Calculated properties

1. half-Heusler SnPtMg: DFT (r2SCAN) principal plasma energy ratio ħω_p,mid/ħω_p,max 1